DFT results

formula & system & method & work function [eV] \\
\hline
ZrKTe$_{2}$ & slab cut parallel to the (11$\bar{2}$0) plane, around 8 Å in thickness, indices relative to the ordered structure's axes, outermost K exchanged for Rb & vdW-DF-C09 & 2.98 \\